- AgTe2Y in P2_12_12_1, No. 19: HSE06 calculated least direct gap 1.30 eV
- As2Cs3Sc in Ibam, No. 72: HSE06 calculated least direct gap 1.27 eV
- CaIn2Se4 in I-4, No. 82: HSE06+D3 calculated least direct gap 2.68 eV, density 5.14 g/cm³
- ordered ZnHf0.5Ti0.5N2 in Pmc2_1, No. 26: HSE06+D3 calculated least direct gap 2.46 eV, density 7.75 g/cm³, energy above competing phases 32 meV/atom
- ThNCl in P4/nmm: HSE06 calculated least direct gap 4.08 eV, density 8.05 g/cm³, energy above competing phases -299 meV/atom
- InLu3Se6 in Fdd2, No. 43: r2SCAN+rVV10 calculated least direct gap 1.72 eV
- Cs3F2H in I4/mmm, No. 139: HSE06 calculated least direct gap 4.01 eV
- As2I3Si3 in P-3, No. 147: HSE06+D3 calculated least direct gap 2.30 eV, density 4.01 g/cm³, energy above competing phases 26 meV/atom
- Ag2O4SiZn in I-4, No. 82: HSE06 calculated least direct gap 2.52 eV
- GaP3Sr3 in Cmce, No. 64: HSE06 calculated least direct gap 1.40 eV
- rhombohedral FLaO in R-3m, No. 166: HSE06 calculated least direct gap 5.86 eV
- Ba5O11W2 in Immm, No. 71: HSE06 calculated least direct gap 4.04 eV
- SrSiAs2 in I-42d: HSE06 calculated least direct gap 1.71 eV
- delafossite AgScO2 in R-3m: HSE06 calculated least direct gap 4.16 eV, density 5.54 g/cm³, energy above competing phases -28 meV/atom
- Ge4Mg3O18TeZn4 in P3, No. 143: PBEsol calculated least direct gap 2.56 eV
- Cl5SiY in C2/m, No. 12: HSE06 calculated least direct gap 4.40 eV
- BaBr2O3 in Cmc2_1, No. 36: r2SCAN calculated least direct gap 4.58 eV
- CaCo2O4 in P2_1/m, No. 11: PBEsol calculated least direct gap 0.95 eV
- Li2PdH6 in Fm-3m: HSE06 calculated least direct gap 4.83 eV
- Cs2PdF6 in Fm-3m: HSE06 calculated least direct gap 4.66 eV
- F4O3Ta2 in Cmcm, No. 63: HSE06 calculated least direct gap 4.65 eV
- As2BeSi in Pmc2_1, No. 26: r2SCANh calculated least direct gap 1.66 eV, density 4.12 g/cm³
- RuCO3 in R-3c: HSE06 calculated least direct gap 3.02 eV
- AlCuTe2 in P-4m2, No. 115: HSE06+D3 calculated least direct gap 1.80 eV, density 5.47 g/cm³, energy above competing phases 10 meV/atom [expt.: AlCuTe2 (I-42d): band gap = 2.06 eV (approximate); AlCuTe2 (chalcopyrite, I-42d): density = 5.5 g/cm³]